DFT results

DFT-PBEsol predicts that the band of the bend of CH bonded to two C and Ir (mixed with the C-C stretch of CH bonded to two C and Ir; scissor of CH2 bonded to two C; the highest in wavenumber of 8 such; one mode per cell) at the reacting site after the step O-H* + Ir(EtCp)(cod) → O-Ir(cod)* + EtCpH (cod = 1,5-cyclooctadiene) on α-cristobalite SiO₂(101) slab bearing 4.9 single silanols (≡Si-OH) per square nanometer of surface (1.6 nm² cell) (remark: such values missed their lab check in r2SCAN+rVV10; another conformer than in r2SCAN+rVV10; the product may have lower forms) has a harm. freq. of 1440 cm-1.